Computed values

| crystal | symmetry | case | functional | remark | bulk modulus [GPa] |
|---|---|---|---|---|---|
| Rh5Cu2 | Immm | - | PET-OMat-S (machine-learned potential) | - | 213 |
| InGaPSb | P222₁ | - | r2SCAN | - | 59 |
| CsB₃S₅ | P1 | - | PET-OMat-S (machine-learned potential) | - | 19 |
| Au₅NiAs | P4/mmm | - | LDA | - | 143 |
| BaAgSeF | P4/nmm | - | vdW-DF3-opt1 | - | 57 |
| BAl₃SbAs₃ | P3m1 | - | PBEsol | - | 71 |
| Ag₆Cu | R-3 | - | EAM (force field) | - | 113 |
| BaHg2 | Imma | - | PET-OMat-S (machine-learned potential) | - | 19 |
| ZrCoGe2 | P4/nmm | - | SevenNet-0 (machine-learned potential) | - | 100 |
| HgZn₃SSe₃ | Cm | - | Stillinger-Weber (force field) | - | 69 |
| Nb7Co | Im-3m | - | PET-OMat-S (machine-learned potential) | - | 178 |
| BaSiOSe2 | P212121 | - | SevenNet-0 (machine-learned potential) | - | 23 |
| RhCo₂Pt₂Al₅ | P4/mmm | - | HSE06 | doubtful | 171 |
| IrPt₂AgO₆ | R3 | - | SevenNet-0 (machine-learned potential) | - | 124 |
| TaW₇ | C2/m | - | EAM (force field) | - | 293 |
| Ag₄Bi | C2/m | in the unit cell of Ag₄Sn | PET-MAD-S 1.6 (machine-learned potential) | doubtful | 96 |
| RuCoAg₂Al₆ | P3m1 | in the unit cell of RuCoCu₂Al₆ | r2SCAN | - | 185 |
| SrRuCuZn | R3m | - | PBEsol | - | 69 |
| HfZr3Ti3Al | P3m1 | - | PET-OMAD-S (machine-learned potential) | - | 99 |
| Sr2GaNbO6 | I4/m | - | PBEsol | - | 171 |
| Pd₂PtNiSi₄ | Amm2 | - | PET-OMat-S (machine-learned potential) | - | 157 |
| Ba4Pd4Li3CuZn4 | R3m | - | PBEsol | - | 43 |
| AgRuNi₂C | P4/mmm | - | MACE-MPA-0 (machine-learned potential) | - | 183 |
| Ti2Mn3Au | P63/mmc | - | PBEsol | - | 217 |
| Ni7Cd | Fm-3m | on the lattice of Ni7Zn | MACE-MPA-0 (machine-learned potential) | - | 246 |
| PtTeSe₄ | C2/m | - | r2SCAN+rVV10 | - | 35 |
| CaCdAs | C2/m | - | SevenNet-l3i5+D3(BJ) (machine-learned potential) | - | 48 |
| Co2CuSn | Fm-3m | - | SevenNet-0 (machine-learned potential) | - | 177 |
| ReNi₄ | I4/m | - | r2SCAN | - | 272 |
| V2CoMg | F-43m | - | BEEF-vdW | - | 127 |
| TaPd₇ | I4/mmm | - | SevenNet-0 (machine-learned potential) | - | 168 |
| CdHgZnSe3 | P3m1 | - | LDA | - | 67 |